{"compound": "BiGe₂InTe₅", "space_group": "P3m1", "method": "r²SCAN", "calculated minimum direct energy gap [eV]": 0.749}
{"compound": "CuBaF₄", "space_group": "Cmc2₁", "system": "+2% uniaxial strain along [100]", "method": "r²SCAN", "near-Fermi-level density of states (DOS, window half-width ≈ 0.4 eV) [states/eV per atom]": 0.309}
{"compound": "Au₃RbSe₂", "space_group": "P3̄m1", "method": "HSE06@PBE", "calculated electronic band gap [eV]": 2.31}
{"compound": "MoW₂GeSi₅", "space_group": "Cm", "system": "+1% biaxial strain in the (100) plane", "method": "GGA-PBEsol", "calculated electronic band gap [eV]": 0.00}
{"compound": "Ru2GeSi", "space_group": "P4/mmm", "method": "GGA-PBEsol", "average volume per atom [A^3/atom]": 12.9}
{"compound": "IrRuCl6", "system": "sheet, +1% uniaxial strain along a shortest lattice vector", "method": "GGA-PBEsol", "net spin moment [μB/atom]": 0.12}
{"compound": "InAlSeTe₂", "system": "two-dimensional structure", "method": "RPBE", "remark": "doubtful", "electron work function [eV]": 5.19}
{"compound": "Al₃RhIr₂", "space_group": "P4/mmm", "method": "GGA-PBE", "bulk modulus B0 [GPa]": 219}
{"compound": "AlBNSb", "space_group": "P-6m2", "method": "r²SCAN0", "remark": "doubtful: the k-mesh, or the interpolation on it, may be too coarse", "calculated electronic band gap [eV]": 0.93}
{"compound": "CdCuW2O8", "space_group": "P2", "method": "GGA-PBE", "highest spin magnetic moment among all atomic sites [Bohr magnetons]": 0.775}
{"compound": "As₂Sb₂SeTe₅", "space_group": "Pm", "method": "HSE", "remark": "doubtful: the step to a band edge, which was taken from another method's bands, may not hold here", "calculated electronic band gap [eV]": 0.34}
{"compound": "Ni₂Pt₂SiGe₃", "space_group": "Pm", "system": "+1.5% biaxial strain in the (010) plane", "method": "WC", "near-Fermi-level density of states (DOS, window half-width ≈ 0.2 eV) [states/eV per atom]": 0.322}